DFT results

1. TlYSe2 in R-3m: Boltzmann equation in r2SCAN+rVV10 off-diagonal fraction κOD/κL at 300 K (BTE, r2SCAN) 4.17 %, max/min LTC anisotropy at 300 K (DFT-r2SCAN + BTE) 1.42, lowest directional κL at 300 K (r2SCAN, phonon BTE) 1.40 W/(m K), average phonon linewidth-to-frequency ratio at 300 K from the Boltzmann transport equation with r2SCAN 3.42 %, average lattice thermal conductivity at 300 K (r2SCAN+rVV10) 1.78 W/(m K)
2. stannite Cu2ZnSiTe4: Boltzmann equation in r2SCAN off-diagonal fraction κOD/κL at 300 K (BTE, r2SCAN) 1.38 %, max/min LTC anisotropy at 300 K (DFT-r2SCAN + BTE) 1.26, lowest directional κL at 300 K (r2SCAN, phonon BTE) 7.30 W/(m K), average phonon linewidth-to-frequency ratio at 300 K from the Boltzmann transport equation with r2SCAN 1.02 %, r2SCAN BTE lattice thermal conductivity at 300 K, averaged over x, y and z 8.56 W/(m K)
3. tetragonal In2GeS in No. 122: Boltzmann equation in r2SCAN+rVV10 off-diagonal fraction κOD/κL at 300 K (BTE, r2SCAN) 1.00 %, max/min LTC anisotropy at 300 K (DFT-r2SCAN + BTE) 1.08, lowest directional κL at 300 K (r2SCAN, phonon BTE) 7.99 W/(m K), average phonon linewidth-to-frequency ratio at 300 K from the Boltzmann transport equation with r2SCAN 0.90 %, r2SCAN BTE lattice thermal conductivity at 300 K, averaged over x, y and z 8.41 W/(m K)
4. orthorhombic CaAlO(BO3) in No. 37: Boltzmann equation in r2SCAN off-diagonal fraction κOD/κL at 300 K (BTE, r2SCAN) 12.63 %, max/min LTC anisotropy at 300 K (DFT-r2SCAN + BTE) 1.60, lowest directional κL at 300 K (r2SCAN, phonon BTE) 2.87 W/(m K), mean fractional phonon linewidth ⟨Γ/ω⟩ at T = 300 K from r²SCAN 2.1 %, mean phonon thermal conductivity at 300 K calculated with the r2SCAN functional 3.73 W/(m K)
5. rhombohedral MgZnTeSe in No. 160: Boltzmann equation in r2SCAN+rVV10 off-diagonal fraction κOD/κL at 300 K (BTE, r2SCAN) 0.45 %, κ_lat anisotropy (most conductive over least conductive direction) at T = 300 K in r2SCAN with a dispersion correction 1.34, κ_lat along the lowest-conductivity axis (T = 300 K, r2SCAN+rVV10) 11.13 W/(m K), mean relative phonon linewidth at 300 K (dispersion-corrected r2SCAN) 0.9 %, r2SCAN BTE lattice thermal conductivity at 300 K, averaged over x, y and z 13.68 W/(m K)
6. tetragonal Mg4TeSe2S in No. 115: Boltzmann equation in r2SCAN+rVV10 off-diagonal fraction κOD/κL at 300 K (BTE, r2SCAN) 0.81 %, max/min LTC anisotropy at 300 K (DFT-r2SCAN + BTE) 1.85, lowest directional κL at 300 K (r2SCAN, phonon BTE) 6.16 W/(m K), average phonon linewidth-to-frequency ratio at 300 K from the Boltzmann transport equation with r2SCAN 0.81 %, r2SCAN BTE lattice thermal conductivity at 300 K, averaged over x, y and z 9.65 W/(m K), orientationally averaged lattice contribution to the thermal conductivity for a crystallite size of 20 nm at 300 K (vdW-corrected r2SCAN) 2.82 W/(m K)
7. orthorhombic InAl2N3 in No. 36: Boltzmann equation in r2SCAN off-diagonal fraction κOD/κL at 300 K (BTE, r2SCAN) 0.27 %, max/min LTC anisotropy at 300 K (DFT-r2SCAN + BTE) 1.07, lowest directional κL at 300 K (r2SCAN, phonon BTE) 61.09 W/(m K), average phonon linewidth-to-frequency ratio at 300 K from the Boltzmann transport equation with r2SCAN 0.36 %, mean phonon thermal conductivity at 300 K calculated with the r2SCAN functional 63.7 W/(m K)
8. monoclinic GaSbO3 in No. 14: Boltzmann equation in r2SCAN off-diagonal fraction κOD/κL at 300 K (BTE, r2SCAN) 10.89 %, max/min LTC anisotropy at 300 K (DFT-r2SCAN + BTE) 1.51, lowest directional κL at 300 K (r2SCAN, phonon BTE) 3.47 W/(m K), average phonon linewidth-to-frequency ratio at 300 K from the Boltzmann transport equation with r2SCAN 2.45 %, mean phonon thermal conductivity at 300 K calculated with the r2SCAN functional 4.53 W/(m K)
9. rhombohedral Te4O9 in No. 148: Boltzmann equation in r2SCAN+rVV10 off-diagonal fraction κOD/κL at 300 K (BTE, r2SCAN) 12.00 %, max/min LTC anisotropy at 300 K (DFT-r2SCAN + BTE) 2.87, lowest directional κL at 300 K (r2SCAN, phonon BTE) 1.28 W/(m K), average phonon linewidth-to-frequency ratio at 300 K from the Boltzmann transport equation with r2SCAN 1.90 %, average lattice thermal conductivity at 300 K (r2SCAN+rVV10) 2.87 W/(m K)
10. orthorhombic ZnGaON in No. 26: Boltzmann equation in r2SCAN off-diagonal fraction κOD/κL at 300 K (BTE, r2SCAN) 0.34 %, max/min LTC anisotropy at 300 K (DFT-r2SCAN + BTE) 1.34, lowest directional κL at 300 K (r2SCAN, phonon BTE) 32.28 W/(m K), average phonon linewidth-to-frequency ratio at 300 K from the Boltzmann transport equation with r2SCAN 0.95 %, r2SCAN BTE lattice thermal conductivity at 300 K, averaged over x, y and z 38.24 W/(m K)
11. monoclinic Cu2Al2TeS3 in No. 5: Boltzmann equation in r2SCAN off-diagonal fraction κOD/κL at 300 K (BTE, r2SCAN) 2.06 %, max/min LTC anisotropy at 300 K (DFT-r2SCAN + BTE) 1.26, lowest directional κL at 300 K (r2SCAN, phonon BTE) 5.01 W/(m K), mean fractional phonon linewidth ⟨Γ/ω⟩ at T = 300 K from r²SCAN 3.2 %, mean phonon thermal conductivity at 300 K calculated with the r2SCAN functional 5.75 W/(m K)
12. orthorhombic Ba2GeSe in No. 63: Boltzmann equation in r2SCAN+rVV10 off-diagonal fraction κOD/κL at 300 K (BTE, r2SCAN) 2.20 %, average phonon linewidth-to-frequency ratio at 300 K from the Boltzmann transport equation with r2SCAN 1.43 %
13. trigonal HfSeS in No. 156: Boltzmann equation in r2SCAN+rVV10 off-diagonal fraction κOD/κL at 300 K (BTE, r2SCAN) 0.49 %, max/min LTC anisotropy at 300 K (DFT-r2SCAN + BTE) 6.07, κ_lat along the lowest-conductivity axis (T = 300 K, r2SCAN+rVV10) 2.39 W/(m K), mean relative phonon linewidth at 300 K (dispersion-corrected r2SCAN) 3.1 %, r2SCAN BTE lattice thermal conductivity at 300 K, averaged over x, y and z 10.46 W/(m K)
14. hexagonal lead disulfide in No. 186: Boltzmann equation in r2SCAN+rVV10 off-diagonal fraction κOD/κL at 300 K (BTE, r2SCAN) 2.38 %, max/min LTC anisotropy at 300 K (DFT-r2SCAN + BTE) 4.73, lowest directional κL at 300 K (r2SCAN, phonon BTE) 1.15 W/(m K), average phonon linewidth-to-frequency ratio at 300 K from the Boltzmann transport equation with r2SCAN 3.38 %, mean lattice contribution to the thermal conductivity at 300 K in r2SCAN (r2SCAN+vdW for layered and chain materials) 4.01 W/(m K)
15. stannite CuZn2InS4: Boltzmann equation in r2SCAN off-diagonal fraction κOD/κL at 300 K (BTE, r2SCAN) 1.45 %, max/min LTC anisotropy at 300 K (DFT-r2SCAN + BTE) 1.01, lowest directional κL at 300 K (r2SCAN, phonon BTE) 13.58 W/(m K), average phonon linewidth-to-frequency ratio at 300 K from the Boltzmann transport equation with r2SCAN 1.55 %, mean phonon thermal conductivity at 300 K calculated with the r2SCAN functional 13.66 W/(m K)
16. monoclinic Lu2O3 in C2/m: Boltzmann equation in r2SCAN off-diagonal fraction κOD/κL at 300 K (BTE, r2SCAN) 9.06 %, max/min LTC anisotropy at 300 K (DFT-r2SCAN + BTE) 1.42, lowest directional κL at 300 K (r2SCAN, phonon BTE) 4.31 W/(m K), average phonon linewidth-to-frequency ratio at 300 K from the Boltzmann transport equation with r2SCAN 2.96 %, mean phonon thermal conductivity at 300 K calculated with the r2SCAN functional 4.99 W/(m K); vs observed: Lu2O3 (bixbyite, Ia-3): thermal conductivity 12.5 W/(m K) (303 K, undoped)
17. zircon-type gadolinium orthovanadate: Boltzmann equation in r2SCAN off-diagonal fraction κOD/κL at 300 K (BTE, r2SCAN) 4.00 %, average phonon linewidth-to-frequency ratio at 300 K from the Boltzmann transport equation with r2SCAN 2.00 %
18. zircon (ZrSiO4): Boltzmann equation in r2SCAN off-diagonal fraction κOD/κL at 300 K (BTE, r2SCAN) 2.00 %, max/min LTC anisotropy at 300 K (DFT-r2SCAN + BTE) 1.20, lowest directional κL at 300 K (r2SCAN, phonon BTE) 20.21 W/(m K), average phonon linewidth-to-frequency ratio at 300 K from the Boltzmann transport equation with r2SCAN 0.90 %, r2SCAN BTE lattice thermal conductivity at 300 K, averaged over x, y and z 21.53 W/(m K), average lattice thermal conductivity at 300 K for a grain size of 20 nm (r2SCAN) 7.39 W/(m K); vs observed: thermal conductivity 0.05 W/(cm K) (zircon, ceramic)
19. trigonal InGaN2 in No. 156: Boltzmann equation in r2SCAN off-diagonal fraction κOD/κL at 300 K (BTE, r2SCAN) 0.00 %, maximum-to-minimum directional phonon thermal conductivity ratio at 300 K from the r²SCAN functional 1.28, smallest principal value of the lattice thermal conductivity tensor at 300 K calculated with the r²SCAN functional 64.69 W/(m K), mean fractional phonon linewidth ⟨Γ/ω⟩ at T = 300 K from r²SCAN 0.4 %, r2SCAN BTE lattice thermal conductivity at 300 K, averaged over x, y and z 76.87 W/(m K)
20. orthorhombic InAl4Sb5 in No. 44: Boltzmann equation in r2SCAN+rVV10 off-diagonal fraction κOD/κL at 300 K (BTE, r2SCAN) 0.80 %, max/min LTC anisotropy at 300 K (DFT-r2SCAN + BTE) 1.50, lowest directional κL at 300 K (r2SCAN, phonon BTE) 15.79 W/(m K), average phonon linewidth-to-frequency ratio at 300 K from the Boltzmann transport equation with r2SCAN 0.38 %, average lattice thermal conductivity at 300 K (r2SCAN+rVV10) 19.1 W/(m K)
21. rhombohedral MgZnTi2O6 in No. 146: Boltzmann equation in r2SCAN off-diagonal fraction κOD/κL at 300 K (BTE, r2SCAN) 8.70 %, max/min LTC anisotropy at 300 K (DFT-r2SCAN + BTE) 1.12, smallest principal value of the lattice thermal conductivity tensor at 300 K calculated with the r²SCAN functional 5.87 W/(m K), average phonon linewidth-to-frequency ratio at 300 K from the Boltzmann transport equation with r2SCAN 2.62 %, r2SCAN BTE lattice thermal conductivity at 300 K, averaged over x, y and z 6.33 W/(m K)
22. CuPt-ordered GaAlAs2 in R3m: Boltzmann equation in r2SCAN off-diagonal fraction κOD/κL at 300 K (BTE, r2SCAN) 0.15 %, max/min LTC anisotropy at 300 K (DFT-r2SCAN + BTE) 1.18, lowest directional κL at 300 K (r2SCAN, phonon BTE) 39.27 W/(m K), average phonon linewidth-to-frequency ratio at 300 K from the Boltzmann transport equation with r2SCAN 0.31 %, r2SCAN BTE lattice thermal conductivity at 300 K, averaged over x, y and z 43.98 W/(m K), average lattice thermal conductivity at 300 K for a grain size of 20 nm (r2SCAN) 6.78 W/(m K); vs observed: Al0.5Ga0.5As (alloy, F-43m): thermal conductivity 11 W/(m K) (alloy)
23. trigonal AlSiO3 in No. 162: Boltzmann equation in r2SCAN off-diagonal fraction κOD/κL at 300 K (BTE, r2SCAN) 1.00 %, max/min LTC anisotropy at 300 K (DFT-r2SCAN + BTE) 1.50, lowest directional κL at 300 K (r2SCAN, phonon BTE) 45.72 W/(m K), average phonon linewidth-to-frequency ratio at 300 K from the Boltzmann transport equation with r2SCAN 0.50 %, mean phonon thermal conductivity at 300 K calculated with the r2SCAN functional 61.0 W/(m K)
24. Mg2HgCdSe4 in I-42m: Boltzmann equation in r2SCAN+rVV10 off-diagonal fraction κOD/κL at 300 K (BTE, r2SCAN) 5.77 %, max/min LTC anisotropy at 300 K (DFT-r2SCAN + BTE) 1.78, lowest directional κL at 300 K (r2SCAN, phonon BTE) 1.25 W/(m K), average phonon linewidth-to-frequency ratio at 300 K from the Boltzmann transport equation with r2SCAN 2.54 %, r2SCAN BTE lattice thermal conductivity at 300 K, averaged over x, y and z 1.90 W/(m K), orientationally averaged lattice contribution to the thermal conductivity for a crystallite size of 20 nm at 300 K (vdW-corrected r2SCAN) 0.917 W/(m K)
25. monoclinic zinc metasilicate pyroxene: Boltzmann equation in r2SCAN off-diagonal fraction κOD/κL at 300 K (BTE, r2SCAN) 15.84 %, max/min LTC anisotropy at 300 K (DFT-r2SCAN + BTE) 2.56, lowest directional κL at 300 K (r2SCAN, phonon BTE) 2.33 W/(m K), average phonon linewidth-to-frequency ratio at 300 K from the Boltzmann transport equation with r2SCAN 2.96 %, mean phonon thermal conductivity at 300 K calculated with the r2SCAN functional 3.56 W/(m K)
26. orthorhombic BiInTe in No. 62: Boltzmann equation in r2SCAN+rVV10 off-diagonal fraction κOD/κL at 300 K (BTE, r2SCAN) 1.76 %, max/min LTC anisotropy at 300 K (DFT-r2SCAN + BTE) 3.66, lowest directional κL at 300 K (r2SCAN, phonon BTE) 1.15 W/(m K), average phonon linewidth-to-frequency ratio at 300 K from the Boltzmann transport equation with r2SCAN 1.03 %, r2SCAN BTE lattice thermal conductivity at 300 K, averaged over x, y and z 2.40 W/(m K)
27. Zn2InGaO5 in P63/mmc: Boltzmann equation in r2SCAN off-diagonal fraction κOD/κL at 300 K (BTE, r2SCAN) 1.15 %, max/min LTC anisotropy at 300 K (DFT-r2SCAN + BTE) 1.81, lowest directional κL at 300 K (r2SCAN, phonon BTE) 15.14 W/(m K), average phonon linewidth-to-frequency ratio at 300 K from the Boltzmann transport equation with r2SCAN 1.29 %, mean phonon thermal conductivity at 300 K calculated with the r2SCAN functional 23.3 W/(m K)
28. tetragonal Ga2SnTe in No. 122: Boltzmann equation in r2SCAN+rVV10 off-diagonal fraction κOD/κL at 300 K (BTE, r2SCAN) 1.65 %, max/min LTC anisotropy at 300 K (DFT-r2SCAN + BTE) 1.15, lowest directional κL at 300 K (r2SCAN, phonon BTE) 8.45 W/(m K), average phonon linewidth-to-frequency ratio at 300 K from the Boltzmann transport equation with r2SCAN 1.20 %, average lattice thermal conductivity at 300 K (r2SCAN+rVV10) 9.29 W/(m K)
29. rhombohedral HfGeO3 in No. 148: Boltzmann equation in r2SCAN+rVV10 off-diagonal fraction κOD/κL at 300 K (BTE, r2SCAN) 2.76 %, average phonon linewidth-to-frequency ratio at 300 K from the Boltzmann transport equation with r2SCAN 2.82 %, r2SCAN BTE lattice thermal conductivity at 300 K, averaged over x, y and z 8.70 W/(m K)
30. hexagonal NaNbS2 in No. 194: Boltzmann equation in r2SCAN off-diagonal fraction κOD/κL at 300 K (BTE, r2SCAN) 0.73 %, max/min LTC anisotropy at 300 K (DFT-r2SCAN + BTE) 4.07, lowest directional κL at 300 K (r2SCAN, phonon BTE) 4.64 W/(m K), average phonon linewidth-to-frequency ratio at 300 K from the Boltzmann transport equation with r2SCAN 0.82 %, r2SCAN BTE lattice thermal conductivity at 300 K, averaged over x, y and z 14.15 W/(m K), average lattice thermal conductivity at 300 K for a grain size of 20 nm (r2SCAN) 5.06 W/(m K)
31. Ba3MgNb2O9 in P-3m1: Boltzmann equation in r2SCAN off-diagonal fraction κOD/κL at 300 K (BTE, r2SCAN) 10.41 %, max/min LTC anisotropy at 300 K (DFT-r2SCAN + BTE) 1.09, lowest directional κL at 300 K (r2SCAN, phonon BTE) 4.84 W/(m K), mean fractional phonon linewidth ⟨Γ/ω⟩ at T = 300 K from r²SCAN 2.1 %, r2SCAN BTE lattice thermal conductivity at 300 K, averaged over x, y and z 5.13 W/(m K)
32. rhombohedral In3AlO6 in No. 148: Boltzmann equation in r2SCAN off-diagonal fraction κOD/κL at 300 K (BTE, r2SCAN) 4.11 %, max/min LTC anisotropy at 300 K (DFT-r2SCAN + BTE) 1.21, lowest directional κL at 300 K (r2SCAN, phonon BTE) 11.21 W/(m K), average phonon linewidth-to-frequency ratio at 300 K from the Boltzmann transport equation with r2SCAN 1.67 %, mean phonon thermal conductivity at 300 K calculated with the r2SCAN functional 12.8 W/(m K)